Computed values

compound & case & method & remark & result \\
\hline
gaseous tris(methylcyclopentadienyl)yttrium (Y(MeCp)3) & C atom (bonded to H, 2 C and Y; C-C 1.41 Å, C-Y 2.72 Å; one of 6 alike), single molecule in vacuum & r2SCAN+rVV10 & - & interatomic distance between bonded C and H atoms 1.08 Å \\
clean (0001) surface of β-Si$_3$N$_4$ & C atom (in C2H5S; bonded to 3 H and C) of reacted EtSH (split into C2H5S (on N and Si) and H (on Si)), 0.67 nm⁻² coverage & r2SCAN+rVV10 & the surface is metastable, as it has a lower form; other products may be lower & interatomic distance between bonded C and H atoms 1.09 Å; carbon–carbon bond length 1.51 Å; vertical offset Δz from the highest non-H atom of the pre-adsorption surface 2.4 Å \\
pristine copper (111) substrate & C atom (bonded to 2 H, C and Al; one of 2 alike) of intact adsorbed AlEt3, 1.14 nm⁻² coverage & r2SCAN+rVV10 & - & interatomic distance between bonded C and H atoms 1.10 Å; carbon–carbon bond length 1.53 Å; interatomic distance between bonded C and Al atoms 2.00 Å; vertical offset Δz from the highest non-H atom of the pre-adsorption surface 3.0 Å \\
Si$_{0.5}$Ge$_{0.5}$(100)-2×1 with 1 ML of H (one on every dimer atom) & C atom (in CH3; bonded to 3 H, and to Si of the surface) of reacted AlMe3 (split into C2H6Al (on Ge) and CH3 (on Si)), 0.82 nm⁻² coverage & r2SCAN+rVV10 & one random arrangement of the alloy; other products may be lower & interatomic distance between bonded C and H atoms 1.09 Å; interatomic distance of the C-Si bond (adsorbate to substrate) 1.87 Å; vertical offset Δz from the highest non-H atom of the pre-adsorption surface 1.6 Å \\
(0001) surface of ruthenium with every fcc hollow occupied by one hydrogen atom & C atom (in C6H16N, which has no bond to the surface; bonded to 3 H and C; one of 3 alike) of reacted NEt3 (turned into C6H16N (with H from the slab, with no bond to the surface)), 0.99 nm⁻² coverage & r2SCAN+rVV10 & other products may be lower & interatomic distance between bonded C and H atoms 1.09 Å; carbon–carbon bond length 1.51 Å; vertical offset Δz from the highest non-H atom of the pre-adsorption surface 3.9 Å \\
non-crystalline SiO$_2$ carrying 4.1 Si-CH$_3$ terminations per nm² of surface & C atom (in a molecule with no bond to the surface; bonded to 3 H and C; 1.5 Å above the adsorbate-free surface's top heavy atom) of intact adsorbed (3-aminopropyl)triethoxysilane, 0.69 nm⁻² coverage & r2SCAN+rVV10 & one small patch, and a learned potential made the glass & interatomic distance between bonded C and H atoms 1.09 Å; carbon–carbon bond length 1.51 Å \\
pristine NiAl(110) & C atom (bonded to H, 2 C and Co; one of 5 alike) of intact adsorbed CoCp(CO)2, 1.08 nm⁻² coverage & r2SCAN+rVV10 & - & interatomic distance between bonded C and H atoms 1.08 Å; carbon–carbon bond length 1.42 Å; interatomic distance between bonded C and Co atoms 2.16 Å; vertical offset Δz from the highest non-H atom of the pre-adsorption surface 3.0 Å \\
amorphous HfO$_2$ bearing 6.7 OH groups per square nanometer & C atom (bonded to H, O and C, and to O of the surface) of intact adsorbed butanal, 0.84 nm⁻² coverage & r2SCAN+rVV10 & one small patch, and a learned potential made the glass; a bond of the surface opens & interatomic distance between bonded C and H atoms 1.10 Å; interatomic distance between bonded C and O atoms 1.39 Å; carbon–carbon bond length 1.51 Å; interatomic distance of the C-O bond (adsorbate to substrate) 1.45 Å; vertical offset Δz from the highest non-H atom of the pre-adsorption surface -0.6 Å \\
gaseous N,N'-diisopropylformamidine (HiPr-fmd) & C atom (bonded to H, N and 2 C; C-N 1.45 Å, C-C 1.52 to 1.53 Å), single molecule in vacuum & r2SCAN+rVV10 & - & interatomic distance between bonded C and H atoms 1.11 Å \\
Si(100)-(2×1):H with H–Si–Si–H dimers & C atom (in C11H21O2; bonded to H and 2 C) of reacted 2,2,6,6-tetramethyl-3,5-heptanedione (enol) (turned into C11H21O2 (with H from the slab, on Si)), 0.42 nm⁻² coverage & r2SCAN+rVV10 & other products may be lower & interatomic distance between bonded C and H atoms 1.08 Å; C-C bond length (min) 1.34 Å; max. C-C bond distance 1.50 Å; vertical offset Δz from the highest non-H atom of the pre-adsorption surface 3.5 Å \\
amorphous InGaZnO4 with 6.9 OH per nm² & C atom (in CH4GaO; bonded to 3 H and Ga) of the adsorbed product of the step O-GaMe2* + H2O → O-GaMe(OH)* + CH4 (earlier: GaMe3 binds at O-H and loses Me as CH4), coverage 0.86 per nm² & r2SCAN+rVV10 & one small patch, and a learned potential made the glass; the surface is metastable, as it has a lower form; the product may have lower forms & interatomic distance between bonded C and H atoms 1.09 Å; interatomic distance between bonded C and Ga atoms 1.93 Å; vertical offset Δz from the highest non-H atom of the pre-adsorption surface 2.7 Å \\
Ir(111), with a quarter layer of O in fcc hollows (2×2) & C atom (bonded to H and 2 C, and to Ir of the surface; C-C 1.42 to 1.47 Å, C-surface Ir 2.30 Å; one of 2 alike) of intact adsorbed benzene, coverage 0.98 per nm² & r2SCAN+rVV10 & a bond of the surface opens & interatomic distance between bonded C and H atoms 1.09 Å; vertical offset Δz from the highest non-H atom of the pre-adsorption surface 0.9 Å \\
clean α-Al$_2$O$_3$(0001) & C atom (bonded to H, O and 2 C; one of 4 alike) of intact adsorbed Ti(OiPr)4, 0.73 nm⁻² coverage & r2SCAN+rVV10 & - & interatomic distance between bonded C and H atoms 1.09 Å; interatomic distance between bonded C and O atoms 1.44 Å; carbon–carbon bond length 1.52 Å; vertical offset Δz from the highest non-H atom of the pre-adsorption surface 3.0 Å \\
Si-terminated bare CoSi$_2$(111) surface (outermost trilayer Si-Co-Si) & C atom (in C2H5Zn; bonded to 2 H, C and Zn) of reacted ZnEt2 (split into C2H5Zn (on Co and Si) and C2H5 (on Si)), 0.91 nm⁻² coverage & r2SCAN+rVV10 & other products may be lower & interatomic distance between bonded C and H atoms 1.09 Å; carbon–carbon bond length 1.52 Å; interatomic distance between bonded C and Zn atoms 1.98 Å; vertical offset Δz from the highest non-H atom of the pre-adsorption surface 3.2 Å \\
gaseous 1,3-diisopropyltriazene (Htriaz) & C atom (bonded to H, N and 2 C; C-N 1.47 Å, C-C 1.52 Å), single molecule in vacuum & r2SCAN+rVV10 & - & interatomic distance between bonded C and H atoms 1.10 Å \\
gaseous diisopropylamine (HNiPr2) & C atom (bonded to H, N and 2 C; one of 2 alike), isolated molecule & r2SCAN+rVV10 & - & interatomic distance between bonded C and H atoms 1.10 Å; interatomic distance between bonded C and N atoms 1.46 Å; carbon–carbon bond length 1.52 Å \\
pristine cobalt (0001) substrate & C atom (bonded to H and 2 C, and to Co of the surface; C-C 1.42 to 1.44 Å, C-surface Co 2.04 Å; one of 3 alike) of intact adsorbed aniline, 1.19 nm⁻² coverage & r2SCAN+rVV10 & - & interatomic distance between bonded C and H atoms 1.08 Å; vertical offset Δz from the highest non-H atom of the pre-adsorption surface 2.2 Å \\